Simulation summary

r²SCAN+rVV10 run on anatase TiO2 co-doped with 1 Be substituting for Ti and 2 interstitial H per 16 formula units, lowest arrangement found, stress-free, space group P1, the ideal anatase cell's axes a ≤ b (remark: this method missed its lab check) finished: soft-mode share of the ionic permittivity along c = 0.12